Computed values

formula	symmetry	system	theory	remark	result	measured
Ni3Cu5	P2/m	+1.5% biaxial strain in (010), no Poisson relaxation	PBE	doubtful	density of states within about 0.2 eV of the Fermi energy 0.885 states/eV per atom	-
ScNiO3	Pnma	-	PBE+U	-	largest local spin magnetic moment μ_spin 1.790 μB	-
CePbAl2O6	R32	-3.6% (0001) biaxial strain	SevenNet-l3i5 (machine-learned potential)	-	average volume per atom 10.5 Å^3/atom	-
Ca3Zn4P4	Immm	at the lattice parameters of Ca3Zn4As4	PBEsol	-	density of states within about 0.4 eV of the Fermi energy 0.195 states/eV per atom	-
ordered Ge0.25Sn0.75O	-	isolated sheet	PBE	-	average nearest-neighbor distance 2.134 Å; height difference Δz between the highest and lowest atoms 2.361 Å; a-axis lattice constant 4.137 Å; b 6.914 Å; average distance from the Ge site to its 4 nearest neighbors 2.118 Å	-
W2MoS4Se2	-	sheet	HSE06	-	theoretical electronic band gap 2.32 eV	-
FeCoPtNi	Pm	under uniaxial strain of -2.25% in the [100] direction, other dimensions fixed	PBEsol	-	average nearest-neighbor distance 2.458 Å; shortest Co–neighbor distance in the first coordination shell 2.430 Å; longest center-to-vertex distance in the Co coordination polyhedron 2.882 Å	-
CuAu-ordered Ga0.5Al0.5As	P-4m2	uniaxial strain ε = -1% along [001]	PBE+D3(BJ)	-	theoretical electronic band gap 1.04 eV	-
AsF5 (arsenic pentafluoride)	I4/m	-	GW (G₀W₀@PBE)	-	theoretical minimum direct energy gap 7.870 eV	-
HfGe	Fm-3m	-	PBE	-	bulk modulus B0 115 GPa	-
RuCuAl2	Cmme	+1.2% uniaxial strain along [100]	MACE-MPA-0 (machine-learned potential)	-	average volume per atom 13.6 Å^3/atom	-
alpha-Ti	P63/mmc	+2.4% biaxial strain in the (0001) plane	PBEsol	-	density of states within about 0.2 eV of the Fermi energy 1.094 states/eV per atom; average vF 2.658 10⁵ m/s; E_strained − E_unstrained 9.797 meV atom⁻¹; average in-plane normal stress (+ tensile, − compressive) 4.602 GPa	-
LiAgGa2O4	P3m1	-2.4% uniaxial strain along [0001]	PBEsol	-	E_strained − E_unstrained 2.722 meV atom⁻¹; uniaxial stress (tension positive) -2.757 GPa	-
Na6NiO4	Cmc21	-	PBE+U	-	E_form -1.40 eV atom⁻¹	-
RuNbO4	Cmmm	-	WC	-	average volume per atom 11.1 Å^3/atom	-
ordered Ge0.75Si0.25	P63mc	-1.6% (0001) biaxial strain	GFN1-xTB (tight binding)	doubtful: the gap is so narrow that the bands may be crossed or inverted	theoretical electronic band gap 0.12 eV	-
TaP	P-6m2	on the lattice of MoP	PW91	-	density of states within about 0.2 eV of the Fermi energy 0.159 states/eV per atom	-
NiWO4	P2/c	-1.2% uniaxial strain along [001]	r2SCAN	-	magnetization M 0.33 μB/atom	-
SnSi5C6	Pm	-	PBEsol	-	theoretical electronic band gap 0.81 eV	-
HfVMo2N4	Pmm2	-	revPBE	-	density of states within about 0.2 eV of the Fermi energy 0.324 states/eV per atom	-
Ni3Sn	Fm-3m	-	PBE	-	E_form -0.11 eV atom⁻¹	Ni3Sn (P63/mmc): formation enthalpy -97.3 kJ/mol, or -0.252 eV/atom (298 K)
NbSn2S6	P-3m1	pressure: 2 GPa	rVV10	-	average volume per atom 21.3 Å^3/atom	-
SrNi2Al9	P6/mmm	-	PBE	-	largest local spin magnetic moment μ_spin 0.000 μB	-
K5LiSe3	P-62m	pressure: 1 GPa	r²SCANh	-	theoretical minimum direct energy gap 2.420 eV	-
ordered Sn0.25Ge0.625Si0.125	R3m	-	PET-OMat-S (machine-learned potential)	-	E_form 0.06 eV atom⁻¹	-
ordered Mg0.75Cd0.25S0.75Se0.25	Amm2	-	PBE	-	bulk modulus B0 52 GPa	-
MnFeNi6	P4/mmm	-0.8% (001) biaxial strain	LDA	-	magnetization M 1.08 μB/atom	-
ordered Sn0.5Si0.5O2	Cmmm	-	r2SCAN	-	theoretical electronic band gap 2.95 eV	-
beta-quartz silica	-	+1% (0001) biaxial strain	PBEsol	doubtful	hole conductivity effective mass (directional harmonic mean) 2.428 m_e	-
NbW2Si6	Fmmm	-	PBEsol	-	density of states within about 0.2 eV of the Fermi energy 0.272 states/eV per atom	-
LaPt3B	P6/mmm	+1.6% (0001) biaxial strain	r²SCAN+rVV10	-	density of states within about 0.2 eV of the Fermi energy 0.413 states/eV per atom	-
CuAlCl2Br2	Cm	on the lattice of CuGaCl2Br2	PBE+D3(BJ)	doubtful	average nearest-neighbor distance 2.393 Å	-